Crystal; Space group; Case; Method; Remark; Result
aluminium nitride (AlN); -; Ir substituting for Al, total magnetic moment 1 μB for q = +1 and 2 μB for q = 0; HSE06; "from an extrapolated curve; such barriers missed their lab check, and real ones can be far lower"; "classical electron capture barrier at charge +1 from the configuration coordinate diagram 2.31 eV; classical barrier to hole trapping by the defect in charge state 0, from configuration-coordinate curves 0.94 eV"
monoclinic HfO2; P21/c; C on O's site next to Si on Hf's site, on the O site with 4 Hf neighbours at a mean 2.20 Å, net spin 0 μB at charge +2 and 1 μB at charge +1, in a metastable form at charge +2; r2SCAN; "it has rearranged away from the named sites; one charge is never the lowest (negative U); the host also self-traps holes; such barriers missed their lab check, and real ones can be far lower"; "classical barrier to hole trapping by the defect in charge state +1, from configuration-coordinate curves 0.05 eV; nonradiative hole capture barrier in the Marcus approximation, charge state +1 before capture 0.04 eV"